When cubic TiCo4Ir in F-43m is calculated with revTPSS (remark: doubtful: it includes the strain energy of another functional's geometry), the formation energy is -0.23 eV per atom. When Pb2YNbO6 in C2/m is calculated with DFT-HSE06, the computed smallest direct gap is 3.302 eV and the median energy of the optical transitions is 7.454 eV. We ran vdW-DF2 on tetragonal AgCu5P in P4/mmm (under biaxial strain of +1.2% in the (100) plane) and found that its density of states within about 0.2 eV of the Fermi level is 0.361 states/eV per atom, its energy relative to the unstrained cell is 1.023 meV/atom and its mean in-plane stress, positive in tension is 0.946 GPa. When trigonal Pb3Si5C6Ge2 in P3m1 (cell parameters taken from Sn3Si5C6Ge2) is calculated with rev-vdW-DF2, the density of states within about 0.4 eV of the Fermi level is 0.248 states/eV per atom. When monoclinic LiC2S2 in C2/m is calculated with DFT-r2SCAN, the volume is 18.5 Å³ per atom. We ran r²SCAN+rVV10 on tetragonal barium iron tantalate in P4/mmm (under biaxial strain of -0.8% in the (001) plane) (remark: not the ground state) and found that its density of states within about 0.2 eV of the Fermi level is 0.160 states/eV per atom, its spin polarisation near the Fermi level is -71.94 % and its largest spin moment on one atom is 3.961 μB. We ran DFT-PBEsol on orthorhombic Zr8Cu4Zn3Hg in Immm and found that its formation energy is -0.16 eV per atom. We ran PET-OMat-S (machine-learned potential) on orthorhombic Pb2GeMgTe4 in Cmmm and found that its lowest optical phonon at the zone centre (negative if imaginary) is -72.54 cm⁻¹. We ran DFT-r2SCAN on L21 MnCo2Sn (under biaxial strain of +1.5% in the (111) plane) and found that its computed band gap is 0.00 eV. We ran DFT-r2SCAN on tetragonal cobalt distannide in I4/mcm (uniaxially strained by +3% along [100]) and found that its lattice constant c is 5.395 Å, its density is 8.928 g/cm³, its mean distance to the nearest neighbour is 2.706 Å, its shortest distance from Sn to its first shell of neighbours is 2.711 Å, its longest distance from Sn to its first shell of neighbours is 3.456 Å and its mean transverse strain is -0.586 %. As measured, unstrained CoSn2 (tetragonal, I4/mcm) has a = 6.361, c = 5.45 Å. We ran r²SCAN+rVV10 on rhombohedral Na4SnP2 in R-3m and found that its density of states within about 0.2 eV of the Fermi level is 0.389 states/eV per atom. When trigonal Ba3FeTa2O9 in P-3m1 is calculated with r²SCAN+rVV10, the formation energy is -3.13 eV per atom. We ran DFT (LDA) on monoclinic WNb2Ge2Si4 in C2/m (uniaxially strained by +2% along [001]) and found that its computed band gap is 0.00 eV. We ran rev-vdW-DF2 on NbMoSeTe3 in P-6m2 (-0.75% uniaxial strain along [1-100]) and found that its volume is 24.5 Å³ per atom. We ran HISS+SOC on tetragonal Sr2Lu2O5 in P4/mmm and found that its mean electron effective mass is 0.39 electron masses. When orthorhombic SrPd2In in Pmmn is calculated with WC (remark: doubtful: it includes the strain energy of another functional's geometry), the formation energy is -0.64 eV per atom.